Computed values

We ran LDA on the NiZnAl4(100) surface (I422) (6.0 Å thick film) and found that its E_vac − EF is 4.4 eV.
When the (100) surface of AgCuAl (Imm2) (9.1 Å film) is calculated with PBEsol, the E_vac − EF is 4.4 eV.
We ran MS2 on the D023 zirconium trialuminide(100) surface (4.0 Å thick film) and found that its E_vac − EF is 4.0 eV. In experiments on ZrAl3 (phase not stated), the work function is 3.31 eV (1400 K, approximate).
When the VReB4(11-20) surface (P-6m2) (8.6 Å thick film) is calculated with PBEsol, the E_vac − EF is 4.6 eV.
When the (11-20) surface of CoNiAs2 (P-3m1) (7.2 Å film) is calculated with PBE, the E_vac − EF is 5.0 eV.
We ran PBEsol on the (110) surface of CoCuAl2 (P4/mmm) (4.0 Å film) and found that its E_vac − EF is 4.7 eV.
We ran RPBE on the Ta2AsP(010) surface (Imm2) (8.5 Å thick film) and found that its E_vac − EF is 4.6 eV.
When W substituting for Ta in a sheet of Ta2PdS6 (25% W) is calculated with PBE, the E_vac − EF is 5.2 eV.
When the WMoGeSi3(010) surface (Amm2) (6.8 Å thick film) is calculated with r2SCAN, the E_vac − EF is 4.3 eV.
When the TaNbAsP(010) surface (Imm2) (8.5 Å thick film) is calculated with PBEsol, the E_vac − EF is 4.7 eV.
We ran PBEsol on the rutile rhodium(IV) oxide(100) surface (11.2 Å thick film) and found that its E_vac − EF is 6.4 eV.
When the nickel monosilicide(010) surface (Pmmn) (11.5 Å thick film) is calculated with r2SCAN, the E_vac − EF is 5.0 eV. As measured, NiSi (Pnma) has a work function of 4.84 eV.